Task: estimate the vdW-DF2 result for a neutral bromine-site vacancy (V_{Br}) in BrHIY (P-6m2, no. 187) (supercell size: 32 atoms).
Answer: calculated widest gap near the Fermi level 1.583 eV and calculated gap between filled and empty levels 0.360 eV

Q: What does r2SCAN+SOC give for a neutral aluminum-on-platinum antisite defect (Al_{Pt}) in Al₂MgPdPt₂Zr₃ (Cm, no. 8) (supercell size: 27 atoms)?
A: The density of states within about 0.4 eV of the Fermi level is 0.465 states/eV per atom.

Q: What does r2SCAN+D3(BJ) give for a two-dimensional crystal of Bi₂S₄Sb₄Te₅ (Cm, no. 8) (1L)?
A: The mean electron mass is 0.15 m_e.

Q: What does DFT (r2SCAN) give for a scandium-on-zirconium substitution (Sc_{Zr}) in GaNi₂SbZr₂ (Fdd2, no. 43) (1-in-8 replacement)?
A: The lattice constant a is 8.505 Å, the lattice constant b is 8.481 Å, the lattice constant c is 12.00 Å, the mean distance from the doped site to its 10 nearest neighbours is 2.844 Å and the change in volume per atom is 0.191 %.

Task: estimate the DFT (LDA) result for the (100) facet of AgAuH₆Rb₂ (I4/mmm, no. 139) (t_film = 11.7 Å).
Answer: electron affinity 2.3 eV

Task: estimate the DFT (PBEsol) result for a niobium-on-zirconium substitution (Nb_{Zr}) in C₅Ti₃WZr (R3m, no. 160) (1-in-4 replacement) (remark: doubtful: the cell isn't fully relaxed).
Answer: density of states within about 0.4 eV of the Fermi level 0.284 states/eV per atom

Task: estimate the AM05 result for Ge₃La₂SnZn₄ (P-4m2, no. 115).
Answer: density of states within about 0.4 eV of the Fermi level 0.405 states/eV per atom

Task: estimate the DFT (PBEsol) result for Yb2FeS4 (I41/amd).
Answer: lattice constant a 7.548 Å and lattice constant c 10.67 Å

Task: estimate the DFT (PBEsol) result for the (001) surface of Mg4Y3Cu2 (C2/m) (7.6 Å film).
Answer: work function 3.2 eV

Task: estimate the DFT (PBEsol) result for the (110) facet of Ag₂Au₃ (P4/m, no. 83) (t_film = 4.5 Å).
Answer: density of states within about 0.2 eV of the Fermi level 0.229 states/eV per atom

Q: What does DFT (r2SCAN) give for a lithium-on-silver substitution (Li_{Ag}) (next to 11 Ag and 1 As) in Ag₈As (I4/mmm, no. 139) (1-in-24 replacement)?
A: The density of states within about 0.4 eV of the Fermi level is 0.284 states/eV per atom.

Q: What does DFT (r2SCAN) give for Sb substituting for Te (site 2 of 2) in Pb2SeTe (Imma) (12.5% Sb)?
A: The lattice constant a is 8.964 Å, the lattice constant b is 12.74 Å, the lattice constant c is 8.961 Å, the mean distance from the doped site to its 6 nearest neighbours is 3.130 Å and the change in volume per atom is -0.721 %.

Q: What does optB88-vdW give for a lead-on-tin substitution (Pb_{Sn}) (site 1 of 2) in ordered Sn₀.₂₅Si₀.₂₅Ge₀.₅ (Pmc2₁, no. 26) (1-in-8 replacement) (remark: doubtful: it includes the strain energy of another functional's geometry)?
A: The substitution energy is 0.5 eV.

Q: What does DFT (r2SCAN) give for the (100) facet of Cu₃NiPt₂ (C2/m, no. 12) (t_film = 11.7 Å) (remark: doubtful: the average over energy may be far from the value at the Fermi level itself, and can even change the other way)?
A: The density of states within about 0.2 eV of the Fermi level is 0.634 states/eV per atom.

Task: estimate the DFT (r2SCAN) result for Ba₂BiNiO₆ (I4/mmm, no. 139).
Answer: lattice constant a 5.782 Å, lattice constant c 8.172 Å, density 7.759 g/cm³, mean distance to the nearest neighbour 2.153 Å and mean distance from Ba to its 12 nearest neighbours 2.892 Å

Task: estimate the hybrid DFT (HSE06) result for H substituting for N in Ti7GaN2 (Fm-3m) (1 in 8) (remark: doubtful: the average over energy may be far from the value at the Fermi level itself, and can even change the other way).
Answer: density of states within about 0.4 eV of the Fermi level 0.611 states/eV per atom

Q: What does DFT (PBEsol) give for As₂CaO₈V (C2/m, no. 12)?
A: The elastic Debye temperature is 471.1 K.

Q: What does DFT (PBEsol) give for a tantalum-on-yttrium substitution (Ta_{Y}) in 2H-CuO₂Y (P6₃/mmc, no. 194) (1-in-8 replacement) (remark: doubtful)?
A: The net spin moment of the cell is 0.125 μB and the largest spin moment on one atom is 0.114 μB.

Task: estimate the DFT (PBEsol) result for the (11-20) facet of FrLuS₂ (P6₃/mmc, no. 194) (t_film = 9.9 Å).
Answer: surface energy 0.5 J/m2

Task: estimate the DFT (PBEsol) result for the (100) surface of V5Ir (Cmmm) (6.4 Å film).
Answer: work function 4.9 eV

Task: estimate the rVV10 result for a two-dimensional crystal of HfS₈Ti₂Zr (C2/m, no. 12) (1L).
Answer: hole mass (harmonic mean over directions) 0.206 m_e

Task: estimate the r2SCAN-L result for IrSrTa (P4/nmm, no. 129).
Answer: calculated band gap 0.0 eV

Task: estimate the DFT (r2SCAN) result for a neutral copper-site vacancy (V_{Cu}) in Al₂CuLiSe₄ (I-42m, no. 121) (supercell size: 32 atoms) (remark: doubtful).
Answer: net spin moment of the cell 0.999 μB

Q: What does hybrid DFT (HSE06) give for S₂SeSiY₄ (P2/m, no. 10)?
A: The density of states within about 0.4 eV of the Fermi level is 0.279 states/eV per atom.